Li2GeO3 [Cmc21] by r2SCAN → high-frequency dielectric constant 2.87, lowest optical phonon frequency at Γ 156 cm^-1, maximum phonon frequency ω_max at Γ (with NAC) 890 cm^-1, lowest polar phonon frequency 346 cm^-1, static birefringence Δn(0) 0.35
IrNaS2 [P-3m1] by r²SCAN+rVV10 → cell volume per atom 17.7 Å³/atom
MgBAsO4 [Pnma] by HSE06 → high-frequency dielectric constant 2.91, lowest optical phonon frequency at Γ 60 cm^-1, maximum phonon frequency ω_max at Γ (with NAC) 1456 cm^-1
MgS [P63mc] by r2SCAN → hydrostatic piezoelectric strain constant 0.4 pC/N, lowest eigenvalue of the piezoelectric strain tensor d_3jk (field along polar axis 3) -3.8 pC/N, maximum shear piezoelectric coefficient 11.3 pC/N, maximum thickness-shear mode (TSM) coupling k² 5.6 %
TaOICl [C2/m] by r²SCAN+rVV10 → calculated band gap 1.20 eV
SnNb4B2S [P-6m2] by PBEsol, quasi-harmonic to first order → αL (directional mean, 300 K, PBEsol) 6.4 ppm/K, average linear thermal expansion coefficient from 300 to 1000 K calculated with PBEsol 7.2 ppm/K, thermodynamic Gruneisen parameter γth from PBEsol at T = 300 K 1.49
Sn2ZrO6 [P-31m] by r²SCAN+rVV10 → magnetic moment per atom 0.00 μB/atom
NbSbO4 [Cc] by r2SCAN → magnetic moment per atom 0.00 μB/atom
RhRuSb2 [P2_1/m], pair: Rh Ru by a learned potential, in random cells that it relaxed and DFT didn't → ordering energy from a machine-learning potential, with cells relaxed by the potential rather than by DFT -3 meV/atom
BiMgO(BO3) [Pnma] by r²SCAN+rVV10 → bulk modulus K 71 GPa
alpha-TiNI by HSE06+D3 → calculated band gap 0.48 eV
CaN6 [Fddd], gap: own, wavelength: 589, thickness: 500 by r2SCAN → calculated energy of the absorption threshold above the fundamental gap 0.56 eV, calculated Kane energy EP of the lowest direct interband transition 0.01 eV, polarization-dependent absorption edge shift 0.13 eV, α at λ = 589 nm 0.00 per μm, photovoltaic efficiency limit for an absorber thickness of 500 nm 0.0 %, index of refraction at 589 nm 2.09
KHCO2 [Cmcm] by r2SCAN → total (electronic + ionic) dielectric constant 5.2
CoNaAs [P4/nmm] by r2SCAN → cell volume per atom 17.4 Å³/atom
ZnAg2Ba [R-3m] by PBEsol → electron-phonon-coupling-weighted log-average phonon energy 7.8 meV, clean-limit London penetration depth 46 nm, intrinsic coherence length ξ0 2181 nm, product λ⟨ω²⟩ of EPC constant and mean square phonon frequency 39 meV²
SbSeBr [P3m1] by r²SCAN+rVV10 → ΔHf -0.45 eV/atom
LaBiO2Te [C2/m] by r²SCAN+rVV10 → ΔHf -2.18 eV/atom
Pb3AgCa3Li2 [P-6m2] by r2SCAN → magnetic moment per atom 0.00 μB/atom
SiO2 [Cc] by r²SCAN+rVV10 → total (electronic + ionic) dielectric constant 3.9; vs measured: SiO2 (amorphous): static permittivity 3.9 (298 K)
PbTl2Sb [P4/nmm] by r²SCAN, quasi-harmonic to first order → mean linear thermal expansion coefficient at 300 K from r2SCAN 32.9 ppm/K, thermodynamic Gruneisen parameter γth at T = 300 K from the r2SCAN meta-GGA 2.37, isochoric temperature derivative of pressure at 300 K from r2SCAN 3.19 MPa/K
Sr6PdPt [Fm-3m] by PBE → ΔHf -0.28 eV/atom
Ge2As2Te5 [P-3m1] by optB86b-vdW → cell volume per atom 27.5 Å³/atom
BiTeI [R-3m] by rev-vdW-DF2 → calculated min. direct gap 0.74 eV; vs measured: BiTeI (P-3m1): band gap 0.38 eV
MoHgO4 [C2/c] by r2SCAN → magnetic moment per atom 0.00 μB/atom